Simulation summary

* α-cristobalite SiO2(101) with a single-silanol density of 4.9 nm⁻², reaction O-AsCl2* + H2O → O-AsCl(OH)* + HCl (co-reactant's ligand exchange; following O-H* + AsCl3 → O-AsCl2* + HCl; the grafted As is bonded to one O of the surface), periodic cell with a 1.63 nm² cross section: transition-state theory on HSE06-D3(BJ)//r2SCAN+rVV10 (remark: r2SCAN+rVV10 missed its lab check on barriers; a higher saddle may lie on the way; the products lie above the transition state) log10 surface reaction rate constant (s⁻¹, from the adsorbed state, 300 °C) 3.8, log10 surface reaction rate constant (s⁻¹, from the adsorbed state, 400 °C) 5.1
* the reaction SiI2OCH(CH2N(CH3)2)(CH3)* → SiIOCH(CH2N(CH3)2)(CH3)* + I* on Ni/Si-terminated NiSi(010) (axes b < a < c): r2SCAN+rVV10//rev-vdW-DF2 (remark: the same calculation in rev-vdW-DF2 missed its lab check; the surface itself rearranges) forward barrier Ea,fwd, referenced to the adsorbed reactant 0.15 eV
* Cr at the (11-23)[1-100] symmetric tilt grain boundary in hcp Ru, one solute atom per 0.83 nm²: DFT-PBEsol (remark: only its sign in r2SCAN was checked against measurements) solute-induced change in the work of separation per solute atom in the Rice-Wang model, lowest-energy site on either fracture surface (negative = embrittling) -0.07 eV
* surface reaction O3_ads → O2_ads + O_ads on Rh(111) with 9.9 × 10¹⁴ cm⁻² of preadsorbed O, simulation cell of 1.01 nm² in the surface plane: r2SCAN+rVV10//rev-vdW-DF2 (remark: the same calculation in rev-vdW-DF2 missed its lab check on clean surfaces' barriers; the layer rearranges into a higher form than its reference, and a lower one may exist; the saddle has no imaginary mode on a rigid slab; the search may have missed a lower arrangement of the layer; the slab's lower magnetic state isn't used) reverse activation barrier from the separately adsorbed products 2.21 eV
* single F-for-O substitution in amorphous-phase In2O3, O site originally coordinated by four In atoms at 2.10, 2.18, 2.21 and 2.22 Å: DFT-r2SCAN (remark: a learned potential made the glass; not checked against measurements; one site in one model; one of its charges may have a lower form; in a larger cell the conduction band may take its electrons; includes a lasting rearrangement of the glass) (-1/+1) charge transition level below the CBM -1.22 eV
* the gas-phase ligand exchange Ir(EtCp)(CO)2 + Al(CH3)3 → Ir(CH3)(CO)2 + Al(EtCp)(CH3)2: r2SCAN-D4//ωB97X-D3(BJ) (remark: not checked against measurements) enthalpy of the singlet transition state for step 1 of 2 relative to the separated reactants at 298 K 92.0 kJ/mol
* Mo(acac)3* → Mo(acac)2* + acac* on H-precovered Mo(110) (9.1 H/nm²), 1.75 nm² cell, acac: acetylacetonate: rev-vdW-DF2 (remark: this method missed its lab check on clean surfaces' barriers; it binds differently on the clean surface) transition-state destabilization relative to the clean surface, both energies referenced to the gas (positive = less stable) 0.78 eV
* amorphous-phase Al2SiO5, reaction Al-O + NH3 → Al-NH2 + H-O of one molecule with one Al-O bond, at a typical 1.8 Å bond making Al–O–Al angles of 123° and 127°, target Al bonded to 4 O, leaving O to 3 Al: r2SCAN+rVV10 (remark: this method missed its lab check on reaction energies; a learned potential made the glass; other bonds change too; the search is unsure in glasses with a metal; the attacked bond doesn't fully break) Gibbs free energy of reaction at 25 °C with each gas at 1 bar 2.94 eV, Gibbs free energy of reaction at 400 °C with each gas at 1 bar 3.64 eV, Gibbs free energy of reaction at 900 °C with each gas at 1 bar 4.54 eV
* ZrO2 (polar orthorhombic Pca2₁) doped with In on 6.25% of the cation sublattice and charge-balanced by vacancies on 1.56% of O sites, (001) epitaxial film, biaxial strain of 0%, alloy modelled by one Zr30In2O63 SQS, spatially uniform switching via a tetragonal structure: DFT-PBEsol (remark: not checked against measurements) ΔEsw (switching barrier) 32.0 meV per formula unit, E_reversed − E_initial (dopants fixed in place) 1.2 meV per formula unit, Ps = ΔP/2 along the c axis 50.2 μC/cm²
* WC in P-6m2, WC-type structure, under a constant hydrostatic pressure of 8 GPa, in shear on (0001) along [1-100], other stresses relaxed, stress and strain counted from the hydrostatic state: DFT-r2SCAN ΔV/V0 at shear strain γ = 15.7% 1.7 %, ΔV/V0 at shear strain γ = 17.5% 2.1 %, ΔV/V0 at shear strain γ = 21% 3.0 %
* shorted metal-ferroelectric-metal structure of Pca2_1 HfO2(001) with W(110) as top and bottom electrodes, 8 cation planes thick, bcc W strained to fit the film, abrupt single-domain model, polarization counted from cubic fluorite, with 1 O added for each outermost cation at its top interface, polarized toward the top interface: TASK on r2SCAN+rVV10 geometries (remark: not checked against measurements) top-contact Schottky barrier for electrons minus that of the stoichiometric contact -0.61 eV
* m-ZrO2, nearest-neighbor Hf_Zr–Al_Zr pair, charge 0, spin 1/2, about C1 symmetry, nucleus: Zr with 7 O at 2.03 to 2.33 Å, 2.33 Å from the atom with the most spin: DFT-HSE06 (remark: a lower, rearranged state exists) ⁹¹Zr nuclear quadrupole coupling constant (NQCC) -35.6 MHz, asymmetry parameter of the electric-field-gradient (EFG) tensor 0.84, Voronoi spin population of the atom -0.010 electrons, s-projected spin magnetization within the atom's PAW sphere -0.002 electrons, p contribution to the site's PAW-sphere spin magnetisation -0.001 electrons, d-projected spin magnetization within the atom's PAW sphere -0.007 electrons
* fluorinated α-Al2O3 (1-102) with terminal and bridging F coverages of 8.2 and 8.2 nm⁻², recoil ejection of AlF from the surface, outward normal recoil of the entire AlF group, E = 15.79 eV (3 Al-O + 2 Al-F bonds to the substrate, Al depth 1.57 Å from the topmost atom), 1.22 nm² lateral cell, 0 K, 1 trajectory: r2SCAN molecular dynamics net spin moment inside the atomic spheres of the AlF at 58.6 fs 0.38 μB, net spin moment inside the atomic spheres of the AlF at 70.55 fs 0.39 μB, net spin moment inside the atomic spheres of the AlF at 83.02 fs 0.38 μB, net spin moment inside the atomic spheres of the AlF at 95.68 fs 0.39 μB
* amorphous-phase Na2Si2O5, reaction Na-O + NH3 → Na-NH2 + H-O of one molecule with one Na-O bond, one 2.2 Å target bond screened for a low TS and a low product, attacked Na coordinated by 3 O, leaving O coordinated by 1 Si and 2 Na at 87° and 145° to the bond: r2SCAN+rVV10 (remark: barely checked against measurements; a learned potential made the glass; other bonds change too; probably about 0.2 eV too low, to judge by coupled cluster on molecules; the search is unsure in glasses with a metal; includes a lasting rearrangement of the glass) saddle-point energy (isolated molecule + pristine glass taken as zero) 0.32 eV
* aqueous cleavage of the Si-O bond of SiF-O at a corner of the cube Si8O12, whose other corners bear H (a cluster model of SiO2) by F⁻, microsolvated by 3 extra waters, 1 mol/L etchant, associative route: ωB97M-V/C-PCM//B3LYP-D4 (remark: this method missed its lab check; the change with temperature is unreliable) log10 of the Eyring rate constant per bond (s⁻¹) at 80 °C and 1 M etchant 1.7
* the gas-phase dissociative electron attachment e⁻ + SePhCl → SeCl⁻ + Ph: CCSD(T)//ωB97X-D3(BJ) (remark: not checked against measurements) thermochemical threshold at 0 K 0.70 eV
* amorphous In-Ga oxide (In:Ga = 1:2), O atom (bonded to 1 In and 2 Ga; 3.05 Å from the defect) at an O vacancy holding one H (charge +1; as H on metal; the missing O was bonded to 2 In and 1 Ga; nearest metals Ga at 1.9 Å, In at 2.7 Å, Ga at 3.0 Å, Ga at 3.2 Å and In at 3.2 Å): DFT-r2SCAN (remark: not checked against measurements; a learned potential made the glass; without the cell's charged background, about 0.2 eV higher per unit of positive charge; with the core hole its sign may differ) initial-state O 1s binding energy relative to the average for oxygen in the defect-free film -0.16 eV, defect-induced initial-state shift in the O 1s binding energy of the same atom 0.06 eV
* W-site Nb next to a Se-site P in an unsupported 2H-WSe2 monolayer: r2SCAN+rVV10 (remark: depends on the cell's size; not checked against measurements) Eb (neutral pair from neutral constituents, positive if bound) -0.05 eV
* β-Si3N4(0001) functionalized with NH2 at 6.0/nm² and NH at 6.0/nm², band of the twist of NH2 bonded to Hf and Si (mixed with the wag of NH2 bonded to Hf and Si; one mode per cell) at the reacting site after the step N-H* + HfI4 → N-HfI3* + HI, lateral cell size 1.5 nm²: rev-vdW-DF2 (remark: not checked against measurements; the product may have lower forms) infrared intensity per cell for polarization perpendicular to the surface 4.6 km/mol
* fluorinated (-111) facet of m-HfO2 carrying 18.3 F per square nanometre, ligand transfer F* + CCl4 → Cl* + CFCl3, which hands Cl to a top Hf atom (originally bonded to 5 F and 3 O), lateral cell area of 1.31 nm²: transition-state theory on r2SCAN+rVV10 (remark: this method missed its lab check on barriers; a lower path may exist; the products lie above the transition state; the starting site has a lower form; the surface is metastable, as it has a lower form) log10 of the pseudo-first-order rate constant in s⁻¹ per free site, from the gas at 1 Torr and 150 °C -5.8, log10 of the pseudo-first-order rate constant in s⁻¹ per free site, from the gas at 1 Torr and 250 °C -4.4, log10 of the pseudo-first-order rate constant in s⁻¹ per free site, from the gas at 1 Torr and 350 °C -3.4, log10 k_ads→TS (s⁻¹) at 150 °C, adsorbed state as reactant -0.1, log10 k_ads→TS (s⁻¹) at 250 °C, adsorbed state as reactant 2.3, log10 k_ads→TS (s⁻¹) at 350 °C, adsorbed state as reactant 3.8
* bare (110) surface of RuO2, ordered monolayer of the carboxylic acid C7H6O2 (R-COOH → RCOO* + H*, R = phenyl, H* on a surface anion), 5.1 × 10¹⁴ molecules/cm², 2 per cell: BEEF-vdW on rev-vdW-DF2 geometries (remark: this kind of calculation missed its lab check; r2SCAN+rVV10's magnetism here may be an artefact; such changes were mostly too negative; not every molecule is bonded to the surface; protons moved, so the layer isn't quite the equation's product; without spin, though the layer may be magnetic) work function difference (coated minus uncoated) -1.64 eV
* interstitial H near the HfO2/GaAs(110) interface, 1.7 Å into the amorphous HfO2 from interface 2, the lower (110) face of GaAs against HfO2, bonded to 1 O at charge +1, bonded to 1 Ga + 1 Hf at charge -1: DFT-HSE06 (remark: one site in one model; one charge is only metastable; the H stays a proton, with its electrons on the stack's own atoms; this method missed its lab check) defect transition level above the valence band of GaAs for charge 0 → +1, without lattice relaxation after the transition 0.92 eV, relaxation energy after the vertical transition from charge 0 to +1 0.65 eV, configuration coordinate displacement ΔQ for the +1/0 transition 5.5 amu^½ Å
* amorphous In-Zn oxide (In:Zn = 1:1), O atom (bonded to 1 In and 3 Zn; 2.96 Å from the defect) at an O vacancy holding one H (charge -1; as H on metal; the missing O was bonded to 1 In and 2 Zn; nearest metals Zn at 1.7 Å, Zn at 1.9 Å, In at 2.1 Å, Zn at 3.3 Å and Zn at 3.5 Å): DFT-r2SCAN (remark: such values missed their lab check; a learned potential made the glass; it may ionize in a larger cell; metals trap two of the electrons, and in HSE06 such forms are almost never as stable as charge +1) ¹⁷O C_Q -2.23 MHz, EFG tensor asymmetry 0.61
* tetragonal P42/nmc HfO2 with N occupying 3.12% of anion sites and compensating V_O on 1.56% of O sites, Hf32O61N2 cell, energetically most favorable orientation of this phase when held to the polar phase's (001) plane at 0% equibiaxial strain: DFT-PBEsol (remark: not checked against measurements; the tetragonal cell is distorted, and is tetragonal only on average) short lattice constant of the pseudocubic cell 5.020 Å, bpc (apc ≤ bpc ≤ cpc) 5.078 Å, maximum pseudocubic lattice parameter 5.224 Å